{"formula": "Sr2GaTaO6", "sg": "I4/m", "case": "Cr on Ta's site", "xc": "r2SCAN with HSE06 band edges", "charge-state transition level (+/0) referenced to the VBM [eV]": 1.46, "charge-state transition level (+/0) under the CBM [eV]": 4.20, "charge-state transition level (0/−) referenced to the VBM [eV]": 1.87, "charge-state transition level (0/−) under the CBM [eV]": 3.79, "charge-state transition level (−/2−) referenced to the VBM [eV]": 2.62, "charge-state transition level (−/2−) under the CBM [eV]": 3.04}
{"formula": "rhombohedral Al4C3", "sg": "R-3m, no. 166", "case": "C_i, optimal growth conditions for forming the defect", "xc": "r2SCAN with HSE06 band edges", "formation energy ΔEf with the Fermi level at the center of the bandgap [eV]": 3.60}
{"formula": "Pr3Tl5", "sg": "Cmcm, no. 63", "case": "(001)-oriented surface, Tl termination above 2 Pr", "xc": "r2SCAN", "work function [eV]": 3.49}
{"formula": "GeSiO4", "sg": "P3121, no. 152", "xc": "r2SCAN", "E above hull [meV/atom]": 41, "E_coh [eV atom⁻¹]": 5.70, "ρ [g/cm3]": 3.50}
{"formula": "4H-SnS2", "sg": "P63mc", "case": "Al on Sn's site", "xc": "r2SCAN+rVV10 with HSE06 band edges", "charge-state transition level (0/−) referenced to the VBM [eV]": 0.75, "charge-state transition level (0/−) under the CBM [eV]": 1.40}
{"formula": "SrCu2O4", "sg": "I41/a, no. 88", "case": "(001)-oriented surface, a half-occupied layer of Cu termination above 2 O", "xc": "r2SCAN", "half the trace of the surface stress tensor (tensile positive) [N/m]": 0.2}
{"formula": "Y2(CO3)3", "sg": "I213, no. 199", "case": "V_O, Wyckoff position 12b at (0.48, 0, 0.25)", "xc": "r2SCAN with HSE06 band edges", "ZPL (e⁻ capture at q = +1) [eV]": 4.45, "Franck–Condon shift for electron capture at charge +1 [eV]": 2.08, "average phonon energy for electron capture in charge state +1 [meV]": 97, "classical electron capture barrier ΔEb (initial charge +1) [eV]": 0.68, "emission peak energy for radiative electron capture in charge state +1 [eV]": 2.37, "emission FWHM at 300 K for electron capture in charge state +1 [eV]": 1.08}
{"formula": "Cu3Ag", "sg": "P4/mmm, no. 123", "case": "single yttrium impurity atom", "xc": "r2SCAN", "remark": "it replaces Ag; with a chemical potential of 0.0 eV for the replaced atom", "solution enthalpy referenced to the pure solute element [eV]": -0.12}
{"formula": "trigonal Ge4Sb2Te7", "case": "(0001)-oriented surface, Te termination above Sb, from the bulk band edges", "xc": "HSE06", "electron affinity (EA) [eV]": 3.95}
{"formula": "Ag3BiCd2O6", "sg": "C2/m", "case": "Ag on Cd's site", "xc": "r2SCAN with HSE06 band edges", "ZPL energy for hole capture by the 0 charge state [eV]": 0.59, "relaxation energy E_rel (hole capture, initial charge 0) [eV]": 0.22, "mean phonon energy of the q → q + 1 hole-capture transition with q = 0 [meV]": 31, "classical nonradiative hole-trapping barrier (defect charge 0 before capture) [eV]": 0.15, "emission peak energy for radiative hole capture in charge state 0 [eV]": 0.37, "emission bandwidth at 300 K for hole capture by a center of charge 0 [eV]": 0.27}
{"formula": "Sc2Pt3Si2", "sg": "Pbam", "case": "(201) surface, ending in Si over Sc", "xc": "r2SCAN", "surface formation energy [J/m2]": 1.71}
{"formula": "Y3AlO6", "sg": "Cmc21, no. 36", "case": "electron self-trapping", "xc": "r2SCAN", "polaron binding energy [eV]": 0.61, "Ec − Et [eV]": 2.00, "lattice deformation energy [eV]": 1.39, "hopping energy barrier E_hop [eV]": 0.19}